Simulation summary

DFT (PBEsol) run on BaAg3In4 intermetallic [P4/mmm], neutral indium vacancy, cell size N_atoms = 32 finished: near-Fermi-level density of states (DOS, window half-width ≈ 0.4 eV) = 0.443 states/eV per atom
hybrid DFT (HSE06) run on In4P3As [Pm], iron-on-indium substitution (site 1 of 8), substituted fraction x = 1/16 (remark: doubtful) finished: calculated max. energy gap near EF = 0.730 eV
DFT (r2SCAN) run on Cs2NiPo2 [Immm] finished: cell parameter a = 4.010 Å, b = 8.632 Å, c-axis length = 11.58 Å, mass per unit volume = 6.150 g cm⁻³, average nearest-neighbour interatomic distance = 3.148 Å, minimum atomic pair distance r_min = 2.650 Å
PET-OMat-S (machine-learned potential) run on (100) Ga4AlN3P2 surface [C2], d_slab = 7.7 Å (remark: doubtful: the cells may differ in a second way, such as a distortion that only some of them made, so their differences needn't come from the stated change) finished: surface energy = 1.55 J/m^2
r2SCAN+rVV10 run on ScGe2BiSe5 [P3m1], silver-on-germanium substitution (site 2 of 2), substituted fraction x = 1/8 finished: near-Fermi-level density of states (DOS, window half-width ≈ 0.4 eV) = 0.129 states/eV per atom
DFT (PBEsol) run on magnesium nickel oxide MgNi2O4 [C2/m], neutral fluorine interstitial defect, 28-atom cell, μi = μi(pure element) finished: E_f = -1.50 eV
DFT (r2SCAN) run on scandium titanium nitride Sc5Ti3N8 [R-3m], neutral nitrogen vacancy (next to 3 Sc and 3 Ti), cell size N_atoms = 32 finished: near-Fermi-level density of states (DOS, window half-width ≈ 0.4 eV) = 0.277 states/eV per atom
PET-MAD-S 1.6 (machine-learned potential) run on yttrium molybdenum nitride YMoN3 [P21/m], (110) face, d_slab = 11.9 Å finished: surface energy = 0.98 J/m^2
DFT (PBEsol) run on (100) In3GaAs2Sb2 surface [C2/m], d_slab = 20.1 Å finished: vacuum work function = 4.23 eV
DFT (r2SCAN) run on MoCoGa intermetallic [I4mm], (100) face, d_slab = 11.0 Å finished: surface energy = 2.52 J/m^2
hybrid DFT (HSE06) run on magnesium ruthenium rhodium silicide MgRuRhSi [F-43m], gallium-on-silicon substitution, substituted fraction x = 1/8 finished: near-Fermi-level density of states (DOS, window half-width ≈ 0.4 eV) = 0.249 states/eV per atom
DFT (r2SCAN) run on sodium cadmium arsenide NaCd4As3 [R-3m], (11-20) face, d_slab = 8.9 Å finished: average nearest-neighbour interatomic distance = 2.694 Å, vertical distance between the film's topmost and bottommost nuclei = 7.361 Å, minimum atomic pair distance r_min = 2.575 Å
N12 run on minium (Pb3O4), thallium-on-lead substitution (3-fold site), substituted fraction x = 1/12 finished: cell spin magnetic moment = 0.999 μ_B, max. atomic spin moment ms = 0.222 μ_B
hybrid DFT (HSE06) run on FePtNi2 intermetallic [I-4m2] finished: near-Fermi-level density of states (DOS, window half-width ≈ 0.2 eV) = 0.285 states/eV per atom, spin polarization P close to the Fermi level = -35.33 %, max. atomic spin moment ms = 3.545 μ_B
WC run on (11-20) InAl4P3Sb2 surface [R3m], d_slab = 6.2 Å (remark: doubtful: it includes the strain energy of another functional's geometry) finished: surface energy = 0.74 J/m^2
SCAN+rVV10 run on sodium lithium zirconium oxide Na2Li2ZrO4 [C2/m] finished: calculated max. energy gap near EF = 3.917 eV, calculated energy of the lowest unoccupied state relative to the highest occupied state = 3.917 eV
hybrid DFT (HSE06) run on Fe2CoPt3 intermetallic [P2/m] finished: total magnetic moment per atom = 1.68 μB per atom
hybrid DFT (HSE06) run on MgCdZn2Te4 [I-42m], As substituting for Te, 1 in 16 finished: calculated max. energy gap near EF = 1.908 eV, calculated energy of the lowest unoccupied state relative to the highest occupied state = 0.000 eV
PET-OMat-S (machine-learned potential) run on tantalum tungsten oxide Ta2WO6 [P42/mnm] (remark: doubtful: it relaxed to a cell whose proportions differ from the given one's by over 8%; without LO-TO splitting) finished: ω_max(Γ) = 689 cm-1
DFT (r2SCAN) run on NbW4Mo intermetallic [P3m1], (11-20) face, d_slab = 9.0 Å finished: surface energy = 3.26 J/m^2
r2SCAN+rVV10 run on Y4RhNi [C2/c], (001) surface, 10.1 Å film finished: surface energy = 1.23 J/m^2
OFR2 run on (100) AgCuTeO surface [P4/nmm], d_slab = 11.3 Å finished: vacuum work function = 4.87 eV
r2SCAN+D3(BJ) run on gallium sulfide GaS [R-3m], calcium-on-gallium substitution, substituted fraction x = 1/14 finished: cell parameter a = 3.647 Å, c-axis length = 24.21 Å, average distance from the dopant site to its 4 nearest neighbors = 2.633 Å, change in average atomic volume = 7.663 %
SevenNet-0 (machine-learned potential) run on Ba2Ca2P2O [I4/mmm] finished: C44 = 15.94 GPa, highest zone-center phonon frequency of the computed cell = 242.6 cm-1, Hill-averaged Poisson ratio = 0.314, polycrystalline longitudinal sound velocity = 4.450 km s⁻¹, transverse acoustic velocity vT in polycrystalline form = 2.320 km s⁻¹, Debye temperature from elastic wave velocities = 261.0 K
PET-OMAD-S (machine-learned potential) run on Ba2MgAg3Zn4 [P-4m2], neutral Ag-on-Zn antisite (site 2 of 3), 30-atom cell, from the pure elements finished: E_f = 0.10 eV
hybrid DFT (HSE06) run on Y2Pd2Al intermetallic [P4/mbm], (101) face, d_slab = 11.7 Å finished: vacuum work function = 3.13 eV
hybrid DFT (HSE06) run on Ti6PdBi intermetallic [Pm-3], neutral palladium vacancy, cell size N_atoms = 32 finished: near-Fermi-level density of states (DOS, window half-width ≈ 0.4 eV) = 0.787 states/eV per atom
MS-B86bl run on Fe6Ga2B [P-62m] (remark: doubtful: it includes the strain energy of another functional's geometry) finished: E_f = -0.19 eV atom⁻¹
DFT (PBEsol) run on palladium fluoride Pd2F5 [P-1] finished: cell parameter a = 5.028 Å, b = 5.928 Å, c-axis length = 6.923 Å
r2SCAN+rVV10 run on Sc3Pd2Ni [P-3m1] finished: atomic volume = 17.0 Å3/atom
AM05 run on Mo6ScCo17 intermetallic [C2] finished: near-Fermi-level density of states (DOS, window half-width ≈ 0.4 eV) = 1.034 states/eV per atom
SevenNet-0 (machine-learned potential) run on yttrium tantalum germanide YTaGe [P4/nmm], (100) face, d_slab = 10.0 Å finished: surface energy = 1.41 J/m^2